Simulation summary

compound, case, theory, remark, oxygen-17 quadrupolar coupling C_Q [MHz]
amorphous InGaZnO4 of low density (5.53 g/cm³), "O atom (bonded to 2 In and 1 Ga at 1.80 to 2.16 Å), defect-free, quenched sample 5", r2SCAN with semicore states, such values missed their lab check; a learned potential made the glass, 4.96